Simulation summary

Crystal & Symmetry & Theory & Result & measured \\
\hline
CsCaLuF6 & F-43m & DFT-HSE06 & calculated smallest direct band-gap energy Eg,dir 9.15 eV & - \\
AgLaOS & P4/nmm & DFT-PBE & calculated smallest direct band-gap energy Eg,dir 1.33 eV & - \\
ThPTe & P2₁/c & DFT-HSE06 & calculated smallest direct band-gap energy Eg,dir 0.69 eV; mass per unit volume 8.12 g/cm³; energy relative to competing phases -41 meV/atom & - \\
Al(CO₃)(OH) & Cc & DFT-HSE06 & calculated smallest direct band-gap energy Eg,dir 7.08 eV; mass per unit volume 2.23 g/cm³; energy relative to competing phases 15 meV/atom & - \\
NbVBr₆ & R3̄ & r2SCAN+U & calculated smallest direct band-gap energy Eg,dir 0.48 eV & - \\
KFeF₃ & C2/m & DFT-r2SCAN & calculated smallest direct band-gap energy Eg,dir 0.64 eV & - \\
La₂TiO₄S & P4/nmm & r2SCANh & calculated smallest direct band-gap energy Eg,dir 2.30 eV; mass per unit volume 5.66 g/cm³; energy relative to competing phases 43 meV/atom & - \\
KNbSe₂ & P6₃/mmc & HSE06+D3 & calculated smallest direct band-gap energy Eg,dir 1.66 eV; mass per unit volume 5.66 g/cm³; energy relative to competing phases -36 meV/atom & - \\
Li₂H₄S₃ & C2 & DFT-HSE06 & calculated smallest direct band-gap energy Eg,dir 4.63 eV & - \\
CrS & R3̄ & DFT-HSE06 & calculated smallest direct band-gap energy Eg,dir 1.62 eV & - \\
NaGeIO₆ & P312 & DFT-HSE06 & calculated smallest direct band-gap energy Eg,dir 4.76 eV & - \\
TlI-type AgCl & - & HSEsol & calculated smallest direct band-gap energy Eg,dir 3.53 eV; mass per unit volume 6.03 g/cm³; energy relative to competing phases 41 meV/atom & AgCl (Fm-3m): smallest direct gap 5.15 eV (single crystal, direct transition at zone centre), density 5.56 g/cm³ (single crystal, 293 K) \\